First-principles data

compound; symmetry; case; functional; remark; result
3C-SiC; -; substitutional Pd impurity at the C site (Pd_C), 1×10²⁰ cm⁻³ of defects in the +2 charge state, neglecting phonon-carrier scattering; r2SCAN + T-matrix and Boltzmann transport; "this method missed its lab check on dopants that give free carriers; the defect's scattering is probably a little low; may not be converged in the phonon mesh"; lattice thermal conductivity κL at 300 K including only the force-constant perturbation of the defect 264 W/mK
α-Al2O3; R-3c, No. 167; substitutional N impurity at the O site (N_O), 1×10²⁰ cm⁻³ defects in the +5 charge state, N displaced on relaxation into an interstitial–vacancy-like pair, without phonon–carrier scattering; HSE06 (partly with r2SCAN force constants) + T-matrix and Boltzmann transport; "the same calculation in r2SCAN missed its lab check on dopants that give free carriers; the defect's scattering is probably a little low"; "κL (⊥ c, 300 K) 24.0 W/mK; phonon thermal conductivity parallel to the c-axis at T = 300 K 24.7 W/mK"
diamond cubic Si; Fd-3m, No. 227; substitutional Pb impurity (Pb_Si), electrically neutral; PBEsol (partly with r2SCAN force constants) + T-matrix and Boltzmann transport; "the same calculation in r2SCAN missed its lab check; rough, as it's largely extrapolated to long waves"; κL at 300 K with 1 × 10²¹ defects/cm³ 14.9 W/mK
bixbyite In2O3; Ia-3; interstitial As, charge +3, no free-carrier scattering; PBEsol (partly with r2SCAN force constants) + T-matrix and Boltzmann transport; "the same calculation in r2SCAN missed its lab check on dopants that give free carriers; the defect's scattering is probably a little low; rough, as it's largely extrapolated to long waves; rough, as an atom is too loosely held to be harmonic"; κL at 300 K with 1 × 10²¹ defects/cm³ 1.87 W/mK
diamond-cubic Ge; Fd-3m; Re on Ge's site, charge -1, no free-carrier scattering, 1e20 defects/cm³; PBEsol (partly with r2SCAN force constants) + T-matrix and Boltzmann transport; "the same calculation in r2SCAN missed its lab check on dopants that give free carriers; the host's gap nearly or wholly closes in this functional"; "lattice thermal conductivity κL at 300 K for a boundary mean free path of 20 nm 5.68 W/mK; lattice thermal conductivity κL at 300 K for a boundary mean free path of 100 nm 10.3 W/mK; lattice thermal conductivity κL at 300 K for a boundary mean free path of 1000 nm 17.2 W/mK"
B3 AlAs; -; substitutional H impurity at the As site (H_As), charge state +2, off-center H, free-carrier scattering neglected, defect concentration 1×10²⁰ cm⁻³; r2SCAN + T-matrix and Boltzmann transport; "this method missed its lab check on dopants that give free carriers; the defect's scattering is probably a little low"; "lattice thermal conductivity κL at 300 K for a boundary mean free path of 20 nm 5.78 W/mK; lattice thermal conductivity κL at 300 K for a boundary mean free path of 100 nm 10.3 W/mK; lattice thermal conductivity κL at 300 K for a boundary mean free path of 1000 nm 16.6 W/mK"
periclase (MgO); -; substitutional C impurity at the O site (C_O), charge state 0, 2 unpaired spins, defect concentration 1e20 cm⁻³; PBEsol (partly with r2SCAN force constants) + T-matrix and Boltzmann transport; "the same calculation in r2SCAN missed its lab check; leaves out scattering by the defect's spin or reorientation; the change in the bonds probably reaches beyond the atoms calculated"; "lattice thermal conductivity κL at 300 K for a boundary mean free path of 20 nm 17.5 W/mK; lattice thermal conductivity κL at 300 K for a boundary mean free path of 100 nm 27.4 W/mK; lattice thermal conductivity κL at 300 K for a boundary mean free path of 1000 nm 36.3 W/mK"
monoclinic ZrO2; P21/c; N on O's site, threefold O site, charge -1, no free-carrier scattering, 1e20 defects/cm³, averaged over directions; PBEsol (partly with r2SCAN force constants) + T-matrix and Boltzmann transport; "the same calculation in r2SCAN missed its lab check on dopants that give free carriers; the host's anharmonic force constants fit less well than usual"; κ_lat at 300 K with the defects modeled as pure mass disorder 10.7 W/mK
cubic GaAs; -; substitutional Bi impurity at the Ga site (Bi_Ga), electrically neutral; r2SCAN + T-matrix and Boltzmann transport; this method missed its lab check; "phononic thermal conductivity at 300 K with 1 × 10¹⁷ defects per cubic centimeter 42.3 W/mK; κph (T = 300 K, n_def = 1 × 10¹⁸ cm⁻³) 40.4 W/mK; lattice thermal conductivity κl (300 K, 1e19 defects/cm³) 33.0 W/mK; phonon thermal conductivity at 300 K and a defect density of 1 × 10²⁰ cm⁻³ 18.6 W/mK; κL at 300 K with 1 × 10²¹ defects/cm³ 6.69 W/mK"
ZnInGaO4; R3m, No. 160; substitutional Hf impurity at the In site (Hf_In), ordered approximant, 1e20 defects/cc, each with charge +1, excl. free-carrier scattering, directional avg.; r2SCAN + T-matrix and Boltzmann transport; "this method missed its lab check on dopants that give free carriers; the defect's scattering is probably a little low; the real, disordered material conducts heat much less well"; lattice thermal conductivity κL at 300 K including only the force-constant perturbation of the defect 23.6 W/mK
c-BN; -; Cu at an interstitial site (Cu_i), 1×10²⁰ cm⁻³ of defects in the +1 charge state, neglecting phonon-carrier scattering; r2SCAN + T-matrix and Boltzmann transport; "this method missed its lab check on dopants that give free carriers; the defect's scattering is probably a little low; may not be converged in the phonon mesh"; κL (300 K, massless defect, IFC perturbation only) 248 W/mK
monoclinic HfO2; P21/c, No. 14; substitutional F impurity at the O site (F_O), three-coordinate oxygen site, charge state -1, defect density 1 × 10^20 cm^-3, without electron-phonon scattering, orientationally averaged; PBEsol (partly with r2SCAN force constants) + T-matrix and Boltzmann transport; "the same calculation in r2SCAN missed its lab check on dopants that give free carriers; the defect's scattering is probably a little low; the change in the bonds probably reaches beyond the atoms calculated; the host's anharmonic force constants fit less well than usual; sensitive to a small gap between the defect's levels"; "lattice thermal conductivity κL at 300 K for a boundary mean free path of 20 nm 4.73 W/mK; lattice thermal conductivity κL at 300 K for a boundary mean free path of 100 nm 7.16 W/mK; lattice thermal conductivity κL at 300 K for a boundary mean free path of 1000 nm 9.89 W/mK"
monoclinic Ga2O3; -; substitutional As impurity at the O site (As_O), 3-coordinated O site next to two Ga_tet, net charge +1, free-carrier scattering not included, orientational average; r2SCAN + T-matrix and Boltzmann transport; "this method missed its lab check on dopants that give free carriers; the defect's scattering is probably a little low"; "phononic thermal conductivity at 300 K with 1 × 10¹⁷ defects per cubic centimeter 18.7 W/mK; κph (T = 300 K, n_def = 1 × 10¹⁸ cm⁻³) 18.6 W/mK; lattice thermal conductivity κl (300 K, 1e19 defects/cm³) 17.9 W/mK; phonon thermal conductivity at 300 K and a defect density of 1 × 10²⁰ cm⁻³ 14.0 W/mK; κL at 300 K with 1 × 10²¹ defects/cm³ 7.50 W/mK"
wurtzite AlN; -; substitutional Zr impurity at the Al site (Zr_Al), neutral charge state, 1 unpaired electron, defect concentration 1 × 10²⁰ cm⁻³; r2SCAN + T-matrix and Boltzmann transport; "this method missed its lab check; leaves out scattering by the defect's spin or reorientation; the change in the bonds probably reaches beyond the atoms calculated; the force constants are rough"; "κL (⊥ c, 300 K) 84.4 W/mK; phonon thermal conductivity parallel to the c-axis at T = 300 K 99.1 W/mK"
zincite (ZnO); -; substitutional C impurity at the O site (C_O), charge state 0, 2 unpaired spins, defect concentration 1e20 cm⁻³; PBEsol (partly with r2SCAN force constants) + T-matrix and Boltzmann transport; "the same calculation in r2SCAN missed its lab check; leaves out scattering by the defect's spin or reorientation; the change in the bonds probably reaches beyond the atoms calculated; from a small supercell, whose images affect the defect strongly"; "κL (⊥ c, 300 K) 35.5 W/mK; phonon thermal conductivity parallel to the c-axis at T = 300 K 39.8 W/mK"
beta-Si3N4; -; substitutional As impurity at the N site (As_N), neutral off-center As on the N 6h site, 1×10²⁰ defects/cm³, directionally averaged; PBEsol (partly with r2SCAN force constants) + T-matrix and Boltzmann transport; "the same calculation in r2SCAN missed its lab check; may not be converged in the phonon mesh; this method makes the pure crystal's conductivity far too high"; "lattice thermal conductivity κL at 300 K for a boundary mean free path of 20 nm 16.0 W/mK; lattice thermal conductivity κL at 300 K for a boundary mean free path of 100 nm 27.8 W/mK; lattice thermal conductivity κL at 300 K for a boundary mean free path of 1000 nm 41.4 W/mK"